Computed values

When a Pt–Li defect pair (Pt(Si)–Liᵢ) in elemental silicon (lowest-energy configuration for each charge state) is calculated with r²SCAN (remark: the spin is unsure), the relaxation volume (charge state -1, electron reservoir at the VBM) is 4.8 Å³, the charge-state -1 relaxation volume, Fermi level pinned to the conduction band edge is 7.7 Å³, the minimum dE_f/dε over defect orientations for biaxial tensile strain in the (001) plane, q = -1, EF at the VBM is -69 meV/%, the maximum dE_f/dε over defect orientations for biaxial tensile strain in the (001) plane, q = -1, EF at the VBM is -21 meV/%, the lowest slope of formation energy vs. tensile strain among defect orientations, uniaxial stress along [110], charge -1, Fermi level at the valence band maximum is -72 meV/% and the maximum strain derivative of the defect formation energy over orientations, uniaxial tension along [110], charge state -1, Fermi level at the VBM is 7 meV/%.

When a Cl–Ge defect pair (Cl(O)–Ge(Al)) in α-aluminum(III) oxide (R-3c) (lowest-energy configuration for each charge state) is calculated with DD-r2SCAN (remark: not checked against measurements), the relaxation volume (charge state -1, electron reservoir at the VBM) is 25.0 Å³ and the charge-state -1 relaxation volume, Fermi level pinned to the conduction band edge is 16.9 Å³.

We ran HSE on interstitial Al in MgO (Fm-3m) (in the lowest form on its migration path) (remark: not checked against measurements) and found that its relaxation volume (charge state +1, electron reservoir at the VBM) is 28.9 Å³ and its charge-state +1 relaxation volume, Fermi level pinned to the conduction band edge is 39.3 Å³.

When a Cr-on-In substitution in indium monophosphide (lowest-energy configuration for each charge state) is calculated with HSE, the relaxation volume (charge state +1, electron reservoir at the VBM) is -11.6 Å³, the charge-state +1 relaxation volume, Fermi level pinned to the conduction band edge is 2.6 Å³, the rate of change of the formation energy with equibiaxial tensile strain in (001), charge +1, Fermi level at the top of the valence band is 47 meV/% and the strain coefficient of the formation energy for uniaxial stress along [110], tension positive, charge state q = +1, EF = VBM is 23 meV/%.

We ran DD-r2SCAN on Rh on Ga's site in zinc-blende GaP (F-43m) (in its lowest form at each charge) (remark: the spin is unsure; not checked against measurements) and found that its defect relaxation volume for q = 0 is -5.6 Å³, its min. slope of formation energy vs. (001) biaxial tensile strain across orientational variants of the defect, charge 0 is -47 meV/%, its biaxial strain coefficient of the defect formation energy ((001) plane, tensile positive), highest value over all orientations, charge state 0 is 78 meV/%, its strain sensitivity of the defect formation energy under [110] uniaxial tensile stress, signed minimum over orientations (q = 0) is -98 meV/% and its rate of change of the formation energy with uniaxial-stress tensile strain along [110], q = 0, highest value over orientations is 52 meV/%.

We ran DD-r2SCAN on a Sr–H defect pair (Sr(La)–Hᵢ) in rhombohedral lanthanum aluminium oxide (lowest-energy configuration for each charge state) (remark: rough, as the host's stress is far from linear; depends on the cell's size; not checked against measurements) and found that its defect relaxation volume for q = 0 is 2.9 Å³, its biaxial strain coefficient of the formation energy, (001) plane, tensile strain positive, charge state q = 0 is 53 meV/%, its strain sensitivity of the defect formation energy under [100] uniaxial tensile stress, signed minimum over orientations (q = 0) is 6 meV/% and its rate of change of the formation energy with uniaxial-stress tensile strain along [100], q = 0, highest value over orientations is 18 meV/%.

We ran HSE on interstitial Ag in α-quartz GeO2 (P3121) (in the lowest form on its migration path) (remark: not checked against measurements) and found that its relaxation volume (charge state +1, electron reservoir at the VBM) is 16.0 Å³ and its charge-state +1 relaxation volume, Fermi level pinned to the conduction band edge is 25.0 Å³.

We ran DD-r2SCAN on an As–vacancy defect pair (As(Te)–V(Te)) in cadmium(II) telluride (lowest-energy configuration for each charge state) (remark: not checked against measurements) and found that its relaxation volume (charge state +1, electron reservoir at the VBM) is 16.3 Å³, its charge-state +1 relaxation volume, Fermi level pinned to the conduction band edge is 29.7 Å³, its minimum dE_f/dε over defect orientations for biaxial tensile strain in the (001) plane, q = +1, EF at the VBM is -29 meV/%, its maximum dE_f/dε over defect orientations for biaxial tensile strain in the (001) plane, q = +1, EF at the VBM is -28 meV/%, its lowest slope of formation energy vs. tensile strain among defect orientations, uniaxial stress along [110], charge +1, Fermi level at the valence band maximum is -16 meV/% and its maximum strain derivative of the defect formation energy over orientations, uniaxial tension along [110], charge state +1, Fermi level at the VBM is -13 meV/%.

We ran DD-r2SCAN on a Mg–Sn defect pair (Mg(Hf)–Sn(Hf)) in monoclinic hafnium(IV) oxide (P2₁/c) (lowest-energy configuration for each charge state) (remark: the pair may not be bound; not checked against measurements) and found that its relaxation volume (charge state -4, electron reservoir at the VBM) is 21.6 Å³, its charge-state -4 relaxation volume, Fermi level pinned to the conduction band edge is 16.6 Å³, its rate of change of the formation energy with equibiaxial tensile strain in (001), charge -4, Fermi level at the top of the valence band is -338 meV/% and its strain coefficient of the formation energy for uniaxial stress along [100], tension positive, charge state q = -4, EF = VBM is -295 meV/%.

When a B–vacancy defect pair (B(Si)–V(O)) in sinoite (disilicon dinitride oxide) (lowest-energy configuration for each charge state) is calculated with r²SCAN (remark: not checked against measurements), the relaxation volume (charge state +1, electron reservoir at the VBM) is -3.8 Å³, the charge-state +1 relaxation volume, Fermi level pinned to the conduction band edge is 6.8 Å³, the rate of change of the formation energy with equibiaxial tensile strain in (001), charge +1, Fermi level at the top of the valence band is 27 meV/% and the strain coefficient of the formation energy for uniaxial stress along [100], tension positive, charge state q = +1, EF = VBM is 23 meV/%.

When N on Ge's site next to Si on Ge's site in diamond-cubic Ge (Fd-3m) (in its lowest form at each charge) is calculated with DD-r2SCAN, the relaxation volume (charge state +1, electron reservoir at the VBM) is -27.8 Å³, the charge-state +1 relaxation volume, Fermi level pinned to the conduction band edge is -20.0 Å³, the rate of change of the formation energy with equibiaxial tensile strain in (001), charge +1, Fermi level at the top of the valence band is 166 meV/%, the lowest slope of formation energy vs. tensile strain among defect orientations, uniaxial stress along [110], charge +1, Fermi level at the valence band maximum is 75 meV/% and the maximum strain derivative of the defect formation energy over orientations, uniaxial tension along [110], charge state +1, Fermi level at the VBM is 88 meV/%.

We ran HSEsol on a Cd–Si defect pair (Cd(Ga)–Si(Ga)) in gallium mononitride (lowest-energy configuration for each charge state) (remark: not checked against measurements) and found that its defect relaxation volume for q = 0 is 2.6 Å³, its biaxial strain coefficient of the formation energy, (001) plane, tensile strain positive, charge state q = 0 is -62 meV/%, its strain sensitivity of the defect formation energy under [100] uniaxial tensile stress, signed minimum over orientations (q = 0) is -35 meV/% and its rate of change of the formation energy with uniaxial-stress tensile strain along [100], q = 0, highest value over orientations is -12 meV/%.

We ran DD-r2SCAN on Cl on O's site next to a vacancy of O in Cu2O (Pn-3m) (in its lowest form at each charge) (remark: not checked against measurements) and found that its relaxation volume (charge state -1, electron reservoir at the VBM) is -12.7 Å³, its charge-state -1 relaxation volume, Fermi level pinned to the conduction band edge is -16.1 Å³, its minimum dE_f/dε over defect orientations for biaxial tensile strain in the (001) plane, q = -1, EF at the VBM is 10 meV/%, its maximum dE_f/dε over defect orientations for biaxial tensile strain in the (001) plane, q = -1, EF at the VBM is 55 meV/%, its lowest slope of formation energy vs. tensile strain among defect orientations, uniaxial stress along [110], charge -1, Fermi level at the valence band maximum is -46 meV/% and its maximum strain derivative of the defect formation energy over orientations, uniaxial tension along [110], charge state -1, Fermi level at the VBM is 78 meV/%.

We ran r²SCAN on F migration by the interstitial mechanism in NbN (P-6m2) (at the highest saddle for diffusion in three dimensions, F next to 4 Nb and 3 N, host N displaced off the lattice sites) (remark: rough, from a coarse k-mesh) and found that its Ω_rel is 11.6 Å³.

When the Mo self-interstitial in tetragonal moly disilicide (I4/mmm) (interstitial void site, not a split interstitial, lowest-energy configuration found) is calculated with r²SCAN, the relaxation volume in a 300-site supercell is 27.8 Å³ and the net atomic charge of interstitial Mo from Bader analysis is -0.80 e.

When a F–vacancy defect pair (F(O)–V(O)) in zircon-type ZrSiO₄ (minimum-energy geometry along the jump path) is calculated with DD-r2SCAN (remark: a rival form or path lies close; not checked against measurements), the relaxation volume (charge state +1, electron reservoir at the VBM) is -2.6 Å³ and the charge-state +1 relaxation volume, Fermi level pinned to the conduction band edge is 1.7 Å³.

When a La–Ti defect pair (La(Zr)–Ti(Hf)) in hafnium zirconate (Pc) (ordered alloy, lowest-energy configuration for each charge state) is calculated with HSE (remark: not checked against measurements), the relaxation volume (charge state -2, electron reservoir at the VBM) is 13.2 Å³ and the charge-state -2 relaxation volume, Fermi level pinned to the conduction band edge is 9.7 Å³.

When the V_Ta–S complex in cubic tantalum(IV) carbide (Fm-3m) (S adjacent to 5 Ta and 6 C, with off-site displacement of host C) is calculated with r²SCAN (remark: rough, from a coarse k-mesh), the Ω_rel is 5.0 Å³.

We ran DD-r2SCAN on Ag on Si's site in 3C-SiC (F-43m) (in its lowest form at each charge) (remark: not checked against measurements) and found that its defect relaxation volume for q = 0 is 8.7 Å³, its biaxial strain coefficient of the formation energy, (001) plane, tensile strain positive, charge state q = 0 is -172 meV/% and its formation energy change per unit tensile strain under [110] uniaxial stress, defect charge 0 is -91 meV/%.

We ran DD-r2SCAN on Fe on Ga's site in CuAu-I ordered InGaAs2 (P-4m2) (an ordered alloy, in its lowest form at each charge) (remark: not checked against measurements) and found that its relaxation volume (charge state -1, electron reservoir at the VBM) is -0.6 Å³, its charge-state -1 relaxation volume, Fermi level pinned to the conduction band edge is -16.6 Å³, its rate of change of the formation energy with equibiaxial tensile strain in (001), charge -1, Fermi level at the top of the valence band is 14 meV/% and its dE_f/dε under uniaxial stress ∥ [100] (tetragonal setting, tensile ε > 0, charge state -1, EF = E_VBM) is 7 meV/%.

We ran r²SCAN on a Be–Mg defect pair (Be(C)–Mg(C)) in diamond (carbon) (lowest-energy configuration for each charge state) and found that its relaxation volume (charge state -1, electron reservoir at the VBM) is 10.9 Å³, its charge-state -1 relaxation volume, Fermi level pinned to the conduction band edge is 10.0 Å³, its minimum dE_f/dε over defect orientations for biaxial tensile strain in the (001) plane, q = -1, EF at the VBM is -593 meV/%, its maximum dE_f/dε over defect orientations for biaxial tensile strain in the (001) plane, q = -1, EF at the VBM is -521 meV/%, its lowest slope of formation energy vs. tensile strain among defect orientations, uniaxial stress along [110], charge -1, Fermi level at the valence band maximum is -379 meV/% and its maximum strain derivative of the defect formation energy over orientations, uniaxial tension along [110], charge state -1, Fermi level at the VBM is -206 meV/%.

When B on Si's site next to P on Si's site in HfSiO4 (I41/amd) (in its lowest form at each charge) is calculated with DD-r2SCAN (remark: the pair may not be bound; not checked against measurements), the relaxation volume (charge state -2, electron reservoir at the VBM) is -1.0 Å³, the charge-state -2 relaxation volume, Fermi level pinned to the conduction band edge is -8.8 Å³, the rate of change of the formation energy with equibiaxial tensile strain in (001), charge -2, Fermi level at the top of the valence band is 58 meV/%, the lowest slope of formation energy vs. tensile strain among defect orientations, uniaxial stress along [100], charge -2, Fermi level at the valence band maximum is 23 meV/% and the maximum strain derivative of the defect formation energy over orientations, uniaxial tension along [100], charge state -2, Fermi level at the VBM is 32 meV/%.

We ran DD-r2SCAN on Ge on Y's site next to Si on Y's site in cubic Y2O3 (Ia-3) (in its lowest form at each charge) (remark: not checked against measurements) and found that its relaxation volume (charge state -2, electron reservoir at the VBM) is 4.1 Å³, its charge-state -2 relaxation volume, Fermi level pinned to the conduction band edge is -5.3 Å³, its minimum dE_f/dε over defect orientations for biaxial tensile strain in the (001) plane, q = -2, EF at the VBM is -56 meV/%, its maximum dE_f/dε over defect orientations for biaxial tensile strain in the (001) plane, q = -2, EF at the VBM is -32 meV/%, its lowest slope of formation energy vs. tensile strain among defect orientations, uniaxial stress along [110], charge -2, Fermi level at the valence band maximum is -104 meV/% and its maximum strain derivative of the defect formation energy over orientations, uniaxial tension along [110], charge state -2, Fermi level at the VBM is 59 meV/%.

We ran HSE on a Hf–Zr defect pair (Hf(La)–Zr(La)) in hexagonal lanthanum sesquioxide (P-3m1) (lowest-energy configuration for each charge state) (remark: not checked against measurements) and found that its relaxation volume (charge state -1, electron reservoir at the VBM) is -6.9 Å³ and its charge-state -1 relaxation volume, Fermi level pinned to the conduction band edge is -7.8 Å³.

We ran r²SCAN on an O–vacancy defect pair (Oᵢ–V(Al)) in orthorhombic Al₃Ni (Pnma) (aluminum vacancy on the 4c site) and found that its relaxation volume in a 192-site supercell is 6.3 Å³, its distance from the point-defect atom to the closest aluminum atom is 1.78 Å, its offset of the O atom from the centre of the vacant lattice site is 2.26 Å and its Bader charge of the O defect atom is -1.81 e.

When a N–vacancy defect pair (Nᵢ–V(Al)) in cubic AlZr₃ (Pm-3m) is calculated with r²SCAN (remark: probably only metastable against splitting into two defects), the relaxation volume in a 216-site supercell is 2.9 Å³, the distance from the point-defect atom to the closest aluminum atom is 2.02 Å, the offset of the N atom from the centre of the vacant lattice site is 2.36 Å and the Bader charge of the N defect atom is -2.07 e.

We ran r²SCAN on a Ti-on-Zn substitution in zinc monoselenide (lowest-energy configuration for each charge state) (remark: not checked against measurements) and found that its defect relaxation volume for q = 0 is 8.5 Å³, its biaxial strain coefficient of the formation energy, (001) plane, tensile strain positive, charge state q = 0 is -28 meV/% and its formation energy change per unit tensile strain under [110] uniaxial stress, defect charge 0 is -14 meV/%.

We ran r²SCAN on Ag on Zn's site in wurtzite ZnO (P63mc) (in its lowest form at each charge) (remark: a doubtful electronic state; not checked against measurements) and found that its relaxation volume (charge state +1, electron reservoir at the VBM) is 7.0 Å³, its charge-state +1 relaxation volume, Fermi level pinned to the conduction band edge is 8.7 Å³, its rate of change of the formation energy with equibiaxial tensile strain in (001), charge +1, Fermi level at the top of the valence band is -46 meV/%, its lowest slope of formation energy vs. tensile strain among defect orientations, uniaxial stress along [100], charge +1, Fermi level at the valence band maximum is -12 meV/% and its maximum strain derivative of the defect formation energy over orientations, uniaxial tension along [100], charge state +1, Fermi level at the VBM is -12 meV/%.

When Br at an interstitial site in tetragonal titanium trialuminide (I4/mmm) (stablest site, Br sits on Al site and the ousted Al moves off-lattice, Br surrounded by 6 Al and 3 Ti atoms, host Al shifted off lattice sites) is calculated with r²SCAN (remark: rough, from a coarse k-mesh), the Ω_rel is 27.7 Å³.

When a Zn-on-Zr substitution in rock salt zirconium(III) nitride is calculated with GGA-PBEsol (remark: not checked against measurements), the Ω_rel is -2.3 Å³, the slope of the defect formation energy versus biaxial strain in the (001) plane (tensile positive) is 63 meV/% and the dE_f/dε (uniaxial stress ∥ [100], tensile ε > 0) is 26 meV/%.

We ran DD-r2SCAN on N on O's site next to Si on Zr's site in monoclinic ZrO2 (P21/c) (in its lowest form at each charge) (remark: not checked against measurements) and found that its relaxation volume (charge state +2, electron reservoir at the VBM) is 1.0 Å³ and its charge-state +2 relaxation volume, Fermi level pinned to the conduction band edge is 1.6 Å³.

When an As–As defect pair (As(B)–As(B)) in zinc blende boron monoarsenide (lowest-energy configuration for each charge state) is calculated with HSEsol (remark: not checked against measurements), the relaxation volume (charge state +1, electron reservoir at the VBM) is 32.3 Å³, the charge-state +1 relaxation volume, Fermi level pinned to the conduction band edge is 31.3 Å³, the minimum dE_f/dε over defect orientations for biaxial tensile strain in the (001) plane, q = +1, EF at the VBM is -515 meV/%, the maximum dE_f/dε over defect orientations for biaxial tensile strain in the (001) plane, q = +1, EF at the VBM is -344 meV/%, the lowest slope of formation energy vs. tensile strain among defect orientations, uniaxial stress along [110], charge +1, Fermi level at the valence band maximum is -252 meV/% and the maximum strain derivative of the defect formation energy over orientations, uniaxial tension along [110], charge state +1, Fermi level at the VBM is -111 meV/%.